Compound & Symmetry & System & experiment & Method & Remark & Result \\
\hline
In2TeSe & R3m & - & - & PBE+D3(BJ) & without LO-TO splitting & ω_max(Γ) 208 cm-1 \\
aluminum niobate & Cmmm & - & - & r2SCAN & - & a 6.378 Å; b 6.491 Å; cell length c 2.986 Å; D_calc 4.940 g/cm^3; average nearest-neighbour interatomic distance 1.938 Å; mean separation ⟨d⟩ between niobium and its 6 closest neighbors 1.980 Å \\
boron phosphide & P63/mmc & freestanding sheet, 1 layer thick & - & r2SCAN & - & E_vac − E_CBM 4.19 eV \\
bismuth telluride & R-3m & freestanding sheet, 3L & Bi2Te3 (R-3m): electron affinity = 5.2 eV & PBE+D3(BJ) & - & E_vac − E_CBM 4.46 eV \\
C14 Laves phase KAu2 & - & (10-10)-oriented surface, slab thickness = 5.0 Å & - & PBE & doubtful & near-Fermi-level density of states (DOS, window half-width ≈ 0.2 eV) 0.431 states/eV per atom \\
Ge3N4 & P31c & neutral N interstitial, 28-atom cell, N-rich & - & PBEsol+D3(BJ) & doubtful: it includes the strain energy of another functional's geometry & energy of formation 3.91 eV \\
Ca3GeO & Imma & - & - & vdW-DF-cx & - & calculated gap between the highest occupied and lowest unoccupied levels 0.133 eV \\
CuPt-ordered Ga2AsSb & - & (11-20)-oriented surface, slab thickness = 6.4 Å & bulk GaAs0.5Sb0.5 (alloy, F-43m): band gap = 0.81 eV & r2SCAN & - & calculated band gap 0.36 eV \\